Computed values

Crystal  Case  Functional  Remark  Result
amorphous In-Zn oxide (In:Zn = 5:1)  H that isn't a hydroxyl's at an O vacancy holding one H (charge 0; with one electron trapped on metals)  DFT (r2SCAN)  not checked against measurements; a learned potential made the glass; such forms are almost never the stable ones; most sites may ionize in a larger cell; some sites ionize in HSE06; some sites have a separate and much higher structure than the next lower charge's  isotropic ¹H hyperfine coupling (mean over 7 sites) 53 MHz; isotropic ¹H hyperfine coupling (lowest of 7 sites) 21 MHz; isotropic ¹H hyperfine coupling (highest of 7 sites) 94 MHz; scatter (1σ) of the isotropic ¹H hyperfine coupling (over 7 sites) 28 MHz
non-crystalline Ga-Zn oxide of metal composition Ga:Zn = 5:1  H atom (neighbours Ga at 1.61 Å (which has 3 O), Ga at 2.03 Å (4 O); nearest O at 2.61 and 2.63 Å) at an O vacancy holding one H (charge 0; as H on metal; the missing O was bonded to 3 Ga; nearest metals Ga at 2.0 Å, Ga at 2.0 Å, Ga at 2.1 Å, Ga at 3.2 Å and Ga at 3.4 Å)  HSE06 on r²SCAN geometries  not checked against measurements; a learned potential made the glass; it may ionize in a larger cell; this form is never the stable one in HSE06  isotropic ¹H hyperfine coupling 17.5 MHz; principal ¹H hyperfine value (smallest in size) 9.2 MHz; principal ¹H hyperfine value (middle in size) 10.0 MHz; principal ¹H hyperfine value (largest in size) 33.4 MHz
amorphous InGaZnO_x (In/Ga/Zn molar ratio 3/1/2)  H that isn't a hydroxyl's at an O vacancy holding one H (charge 0; with one electron trapped on metals)  HSE06 on r²SCAN geometries  not checked against measurements; a learned potential made the glass; such forms are almost never the stable ones; most sites may ionize in a larger cell  isotropic ¹H hyperfine coupling (mean over 7 sites) 74 MHz; isotropic ¹H hyperfine coupling (lowest of 7 sites) 17 MHz; isotropic ¹H hyperfine coupling (highest of 7 sites) 108 MHz; scatter (1σ) of the isotropic ¹H hyperfine coupling (over 7 sites) 33 MHz
a-InGaZnO₄ cooled at a rate of 270 × 10¹² K/s  H atom (neighbours Ga at 1.59 Å (which has 4 O), Ga at 1.74 Å (3 O); nearest O at 2.39 and 2.49 Å) at an O vacancy holding one H (charge 0; as H on metal; the missing O was bonded to 1 In and 2 Ga; nearest metals Ga at 1.7 Å, Ga at 1.7 Å, Zn at 2.9 Å, In at 3.4 Å and Zn at 3.5 Å)  LAK on r²SCAN geometries  not checked against measurements; a learned potential made the glass; this form is never the stable one in HSE06  isotropic ¹H hyperfine coupling 2.4 MHz; principal ¹H hyperfine value (smallest in size) 1.4 MHz; principal ¹H hyperfine value (middle in size) 1.8 MHz; principal ¹H hyperfine value (largest in size) 4.0 MHz
amorphous Ga₂O₃ (a-Ga₂O₃)  H atom (neighbours Ga at 1.52 Å (which has 4 O); nearest O at 2.35 and 2.52 Å) at an O vacancy with one H 2.5 Å away (charge 0; as H on metal; the missing O was bonded to 3 Ga; the metals nearest to the vacant site are Ga at 1.8 Å, Ga at 1.8 Å, Ga at 2.5 Å, Ga at 3.1 Å and Ga at 3.4 Å)  DFT (r2SCAN)  not checked against measurements; a learned potential made the glass; this form is never the stable one in HSE06  isotropic ¹H hyperfine coupling 32.3 MHz; principal ¹H hyperfine value (smallest in size) 30.1 MHz; principal ¹H hyperfine value (middle in size) 31.0 MHz; principal ¹H hyperfine value (largest in size) 35.8 MHz
amorphous InGaZnO_x (In/Ga/Zn molar ratio 1/2/1)  H atom (neighbours Ga at 1.59 Å (which has 3 O), Zn at 1.78 Å (3 O); nearest O at 2.15 and 2.53 Å) at an O vacancy with one H 3.4 Å away (charge 0; as H on metal; the missing O was bonded to 1 In, 2 Ga and 1 Zn; the metals nearest to the vacant site are In at 1.8 Å, Zn at 2.0 Å, Ga at 2.5 Å, Ga at 3.2 Å and Ga at 3.3 Å)  LAK on r²SCAN geometries  not checked against measurements; a learned potential made the glass; this form is never the stable one in HSE06  isotropic ¹H hyperfine coupling -5.1 MHz; principal ¹H hyperfine value (smallest in size) -2.4 MHz; principal ¹H hyperfine value (middle in size) -6.2 MHz; principal ¹H hyperfine value (largest in size) -6.7 MHz
non-crystalline Ga-Zn oxide of metal composition Ga:Zn = 1:5  H that isn't a hydroxyl's at an O vacancy holding one H (charge 0; with one electron trapped on metals)  LAK on r²SCAN geometries  not checked against measurements; a learned potential made the glass; such forms are almost never the stable ones; most sites may ionize in a larger cell; some sites aren't minima in HSE06  isotropic ¹H hyperfine coupling (mean over 25 sites) 66 MHz; isotropic ¹H hyperfine coupling (lowest of 25 sites) 3.0 MHz; isotropic ¹H hyperfine coupling (highest of 25 sites) 206 MHz; scatter (1σ) of the isotropic ¹H hyperfine coupling (over 25 sites) 65 MHz; isotropic ¹H hyperfine coupling (mean over the 4 sites where it's bonded to 1 Ga and 1 Zn) 93 MHz; isotropic ¹H hyperfine coupling (mean over the 15 sites where it's bonded to 2 Zn) 67 MHz
amorphous InGaZnO_x (In/Ga/Zn molar ratio 1/4/1)  H atom (neighbours Ga at 1.70 Å (which has 5 O), Ga at 1.77 Å (5 O); nearest O at 2.20 and 2.30 Å) at an O vacancy with one H 3.7 Å away (charge 0; as H on metal; the missing O was bonded to 3 Ga; the metals nearest to the vacant site are Ga at 1.5 Å, Zn at 2.1 Å, Ga at 2.6 Å, Ga at 3.1 Å and In at 4.0 Å)  LAK on r²SCAN geometries  not checked against measurements; a learned potential made the glass; this form is never the stable one in HSE06  isotropic ¹H hyperfine coupling 10.7 MHz; principal ¹H hyperfine value (smallest in size) 8.9 MHz; principal ¹H hyperfine value (middle in size) 10.2 MHz; principal ¹H hyperfine value (largest in size) 13.1 MHz
non-crystalline In-Zn oxide of metal composition In:Zn = 1:2  H atom (neighbours Zn at 1.63 Å (which has 3 O), Zn at 1.75 Å (3 O); nearest O at 2.62 and 2.75 Å) at an O vacancy holding one H (charge 0; as H on metal; the missing O was bonded to 1 In and 3 Zn; nearest metals Zn at 2.0 Å, Zn at 2.3 Å, Zn at 2.3 Å, In at 2.4 Å and Zn at 2.7 Å)  LAK on r²SCAN geometries  not checked against measurements; a learned potential made the glass; it may ionize in a larger cell; this form is never the stable one in HSE06  isotropic ¹H hyperfine coupling 28 MHz; principal ¹H hyperfine value (smallest in size) 24.5 MHz; principal ¹H hyperfine value (middle in size) 24.9 MHz; principal ¹H hyperfine value (largest in size) 34.5 MHz
amorphous InGaZnO_x (In/Ga/Zn molar ratio 5/1/6)  H atom (neighbours In at 1.78 Å (which has 4 O); nearest O at 2.45 and 2.47 Å) at an O vacancy with one H 2.7 Å away (charge 0; as H on metal; the missing O was bonded to 2 In and 2 Zn; the metals nearest to the vacant site are In at 2.0 Å, Zn at 2.0 Å, In at 2.2 Å, Zn at 2.7 Å and Ga at 3.6 Å)  LAK on r²SCAN geometries  not checked against measurements; a learned potential made the glass; this form is never the stable one in HSE06  isotropic ¹H hyperfine coupling 60.4 MHz; principal ¹H hyperfine value (smallest in size) 59.1 MHz; principal ¹H hyperfine value (middle in size) 59.5 MHz; principal ¹H hyperfine value (largest in size) 62.5 MHz